OH-terminated α-cristobalite SiO₂(101) with 4.9 single Si-OH groups per nm², band of the torsion of OH bonded to Si (mixed with the antisymmetric Si-O stretch of O bonded to two Si; one mode per cell) at the reacting site after the step O-H* + SiMe3(NC4H8) → O-SiMe2(NC4H8)* + CH4, cell covering 1.6 square nanometres by r2SCAN+rVV10 (remark: such values missed their lab check in r2SCAN+rVV10; the product may have lower forms) => harm. freq. 1116 cm-1
TiSi₂ (space group Cmcm, orthorhombic), Ru diffusion by exchange with a vacancy, on the Ti site, paired with a V_Ti, axes a < c < b by optB86b-vdW on r2SCAN geometries (remark: the same calculation in r2SCAN missed its lab check; an upper bound) => activation energy of diffusion at a fixed vacancy concentration 4.07 eV